Simulation summary

Calculations on interstitial Au in Ti2N (P42/mnm) with RPBE on r2SCAN geometries (remark: not checked against measurements) yield a solution energy (against bulk Au) of 4.73 eV. Calculations on amorphous BN (sp²-bonded) containing one interstitial La atom (in charge state +3, EF = (E_VBM + E_CBM)/2, averaged over the most favourable site per cell) with PBEsol on r2SCAN geometries (remark: not checked against measurements; the glass is a bond-switching model; the glass settled further in some cells) yield a solution energy (against bulk La) of -1.23 eV and a solution energy (against a free La atom) of -5.98 eV. Calculations on interstitial Co in amorphous Al2O3 (in charge state -1, EF = (E_VBM + E_CBM)/2, averaged over the most favourable site per cell) with HSE06 on r2SCAN geometries (remark: not checked against measurements; a learned potential made the glass; the glass settled further in some cells) yield a solution energy (against a free Co atom) of 0.84 eV. With r2SCAN+rVV10 on rescaled r2SCAN geometries, we obtain for interstitial F in TiAl3 (I4/mmm) (most stable site, F next to 2 Al and 1 Ti, F taken from F2 gas) (remark: not checked against measurements) a solution energy (without zero-point energy) of -1.50 eV and a solution energy (with zero-point energy from r2SCAN) of -1.47 eV. With r2SCAN on r2SCAN+rVV10 geometries, we obtain for one HCl molecule in amorphous SiO2 (at one cell's lowest site, centred 3.21 Å from the nearest atom of the undisturbed glass, closest contact H to O 2.01 Å) (remark: not checked against measurements; a learned potential made the glass) a solution energy (from the free gas, negative if bound) of -0.22 eV. With DD-PBE0 on r2SCAN geometries, we obtain for interstitial Ba in amorphous SiO2 (in charge state +2, EF = (E_VBM + E_CBM)/2, averaged over the most favourable site per cell) (remark: not checked against measurements; a learned potential made the glass) a solution energy (against a free Ba atom) of -5.87 eV. Calculations on a Ru_Ta center in TaC (Fm-3m, No. 225) (chemical-potential range limited by precipitation of the pure elements or by vacancies forming spontaneously, without other compounds as competing phases) with optB86b-vdW on r2SCAN geometries (remark: not checked against measurements) yield a solution energy (Ta-rich, Ru from bulk Ru) of 2.42 eV and a solution energy (C-rich, Ru from bulk Ru) of 1.82 eV. Calculations on Al on P's site in MoP (P-6m2) with DFT (r2SCAN) (remark: not checked against measurements) yield a solution energy (against bulk Al and bulk P) of 1.77 eV. Calculations on the bound F–vacancy pair, with the vacancy on the N site, in ZrN (Fm-3m, No. 225) (F coordinated by 6 Zr, vacancy formation energy included, F from HF releasing H2, removed N referenced to elemental N) with DFT (r2SCAN) (remark: not checked against measurements) yield a solution energy (without zero-point energy) of 3.10 eV and a solution energy (with zero-point energy) of 3.03 eV. With rev-vdW-DF2 on r2SCAN+rVV10 geometries, we obtain for one HF molecule in hydrogenated amorphous SiC with 42 atomic percent hydrogen (simulated as Si40C44H60) (site of lowest insertion energy in one supercell, nearest atom of the unperturbed glass 2.22 Å from its center, tightest contact H–H 1.45 Å) (remark: not checked against measurements; the glass is a bond-switching model) a solution energy (from the free gas, negative if bound) of -0.27 eV. With r2SCAN on r2SCAN+rVV10 geometries, we obtain for one He atom in amorphous sp² network of BN (lowest-energy interstitial site of one cell, centre 3.14 Å from the nearest pristine host atom, shortest contact with the host He···B 3.14 Å) (remark: not checked against measurements; the glass is a bond-switching model) a solution energy (from the free gas, negative if bound) of 0.00 eV. Calculations on interstitial Cl in TaN (P-62m) (most stable site, Cl taken from HCl with release of H2) with r2SCAN+rVV10 on rescaled r2SCAN geometries (remark: not checked against measurements; the small cell strains the interstitial, raising its energy) yield a solution energy (without zero-point energy) of 7.44 eV and a solution energy (with zero-point energy from r2SCAN) of 7.47 eV. With r2SCAN+rVV10, we obtain for one H2 molecule in phosphosilicate glass with one P to eight Si (modelled as Si32P4O74) (at one cell's lowest site, centred 2.97 Å from the nearest atom of the undisturbed glass, closest contact H to O 2.61 Å) (remark: not checked against measurements; the glass is a bond-switching model) a solution energy (from the free gas, negative if bound) of -0.13 eV and a zero-point correction to the solution energy of 0.07 eV. Calculations on one CO molecule in amorphous Si4O5N2 (at one cell's lowest site, centred 3.04 Å from the nearest atom of the undisturbed glass, closest contact C to O 2.93 Å) with r2SCAN on r2SCAN+rVV10 geometries (remark: not checked against measurements; a learned potential made the glass; for the intact gas, which may also react with the glass; a lower site may be missing) yield a solution energy (from the free gas, negative if bound) of -0.04 eV. Calculations on one N2 molecule in amorphous SiOCN (hydrogen content 11 at.%, cell composition Si40O40N18C10H14) (lowest-energy interstitial site of one cell, centre 2.93 Å from the nearest pristine host atom, shortest contact with the host N···H 2.34 Å) with r2SCAN on r2SCAN+rVV10 geometries (remark: not checked against measurements; the glass is a bond-switching model; for the intact gas, which may also react with the glass) yield a solution energy (from the free gas, negative if bound) of -0.10 eV. With PBEsol on r2SCAN geometries, we obtain for interstitial Li in amorphous SnO2 (in charge state +1, EF = (E_VBM + E_CBM)/2, averaged over the most favourable site per cell) (remark: not checked against measurements; a learned potential made the glass) a solution energy (against bulk Li) of -4.32 eV and a solution energy (against a free Li atom) of -5.99 eV. With HSE06 on r2SCAN geometries, we obtain for an interstitial Al atom in low-density a-SiO2 (net charge 0, mean of per-cell minimum-energy sites) (remark: not checked against measurements; the glass is a bond-switching model) a solution energy (against a free Al atom) of -1.47 eV. Calculations on one Kr atom in amorphous SiO2 with one OH group to six Si (modelled as Si36O75H6) (at one cell's lowest site, centred 3.26 Å from the nearest atom of the undisturbed glass, closest contact Kr to O 3.29 Å) with rev-vdW-DF2 on r2SCAN+rVV10 geometries (remark: not checked against measurements; the glass is a bond-switching model) yield a solution energy (from the free gas, negative if bound) of -0.27 eV. Calculations on interstitial Cu in amorphous InGaZnO4 (in charge state +2, EF = (E_VBM + E_CBM)/2, averaged over the most favourable site per cell) with r2SCAN+rVV10 on r2SCAN geometries (remark: not checked against measurements; a learned potential made the glass) yield a solution energy (against bulk Cu) of -1.00 eV and a solution energy (against a free Cu atom) of -5.14 eV. Calculations on interstitial Ir in amorphous SiO2 (in charge state +3, EF = (E_VBM + E_CBM)/2, averaged over the most favourable site per cell) with DD-PBE0 on r2SCAN geometries (remark: not checked against measurements; a learned potential made the glass) yield a solution energy (against a free Ir atom) of 3.27 eV. With optB86b-vdW on r2SCAN geometries, we obtain for a Co_Si center in TiSi2 (Fddd, No. 70) (chemical-potential range limited by precipitation of the pure elements or by vacancies forming spontaneously, without other compounds as competing phases) (remark: not checked against measurements) a solution energy (Ti-rich, Co from bulk Co) of 0.58 eV and a solution energy (Si-rich, Co from bulk Co) of 1.41 eV. Calculations on one Ar atom in H-free amorphous silicon oxycarbide with 9 at.% C (Si42C10O64 model) (lowest-energy interstitial site of one cell, centre 3.4 Å from the nearest pristine host atom, shortest contact with the host Ar···O 3.41 Å) with r2SCAN on r2SCAN+rVV10 geometries (remark: not checked against measurements; the glass is a bond-switching model) yield a solution energy (from the free gas, negative if bound) of -0.09 eV. Calculations on interstitial Sb in amorphous SiO2 (in charge state +3, EF = (E_VBM + E_CBM)/2, averaged over the most favourable site per cell) with DFT (r2SCAN) (remark: not checked against measurements; a learned potential made the glass) yield a solution energy (against bulk Sb) of 7.49 eV and a solution energy (against a free Sb atom) of 4.95 eV. With r2SCAN on r2SCAN+rVV10 geometries, we obtain for one Kr atom in amorphous Si2N2O (at one cell's lowest site, centred 2.68 Å from the nearest atom of the undisturbed glass, closest contact Kr to N 2.81 Å) (remark: not checked against measurements; a learned potential made the glass; bonds of the glass change; counted from a lower form of the glass) a solution energy (from the free gas, negative if bound) of 0.98 eV. With r2SCAN on rescaled RPBE geometries, we obtain for a N_i center in Co (Fm-3m, No. 225) (FM, most stable site, N with 6 Co neighbors, N chemical potential from NH3/H2) (remark: the same calculation in RPBE missed its lab check on heats of solution; this functional tends to overestimate metals' moments) a solution energy (without zero-point energy) of 2.11 eV and a solution energy (with zero-point energy from RPBE) of 1.69 eV. Calculations on an additional La atom in organosilicate glass (SiCOH) containing one CH3 group for every three Si (net charge 0, mean of per-cell minimum-energy sites) with DFT (r2SCAN) (remark: not checked against measurements; the glass is a bond-switching model) yield a solution energy (against bulk La) of 0.53 eV and a solution energy (against a free La atom) of -3.40 eV. Calculations on a Zn_i center in HfN (Fm-3m, No. 225) with optB86b-vdW on r2SCAN geometries (remark: not checked against measurements; it pushes an atom of N off its site) yield a solution energy (against bulk Zn) of 8.27 eV. Calculations on one Ne atom in a-SiCN:H with 39 at.% H (modeled as Si36N22C28H54) (lowest-energy interstitial site of one cell, centre 2.67 Å from the nearest pristine host atom, shortest contact with the host Ne···H 2.67 Å) with rev-vdW-DF2 on r2SCAN+rVV10 geometries (remark: not checked against measurements; the glass is a bond-switching model) yield a solution energy (from the free gas, negative if bound) of -0.11 eV. With DFT (r2SCAN), we obtain for interstitial Ir in amorphous Ru50Ti50 (seeded in the largest open-volume sites and relaxed, site-averaged) (remark: not checked against measurements; a learned potential made the glass) a solution energy (against bulk Ir) of -0.97 eV and a solution energy at the easiest hop's saddle (against bulk Ir) of 0.31 eV. Calculations on a W_Si center in NiSi (Pnma, No. 62) (chemical-potential range limited by precipitation of the pure elements or by vacancies forming spontaneously, without other compounds as competing phases) with PBEsol on r2SCAN geometries (remark: not checked against measurements) yield a solution energy (Ni-rich, W from bulk W) of 2.12 eV and a solution energy (Si-rich, W from bulk W) of 3.30 eV. With optB86b-vdW on r2SCAN geometries, we obtain for a Fe_Ni center in NiAl (Pm-3m, No. 221) (remark: not checked against measurements) a solution energy (against bulk Fe and bulk Ni) of 0.65 eV. Calculations on the bound N–vacancy pair, with the vacancy on the Al site, in Ru2Al3 (I4/mmm, No. 139) (lowest-energy Al site, N coordinated by 1 Al and 4 Ru, vacancy formation energy included, N from NH3 with H2 released, Al referenced to the pure element) with PBEsol on rescaled r2SCAN geometries (remark: not checked against measurements) yield a solution energy (without zero-point energy) of 3.76 eV and a solution energy (with zero-point energy from r2SCAN) of 3.34 eV.